α-quartz silicon dioxide [P3221, trigonal], sulfur–gallium complex (S_{O}–Ga_{Si}), charge +1, atom: O with 1 S at 1.65 Å and 1 Si at 1.70 Å, 1.6 Å from the defect by r²SCAN → Bader charge of O (ground state) -1.33 e, change in the Bader charge of O (from the perfect crystal) 0.30 e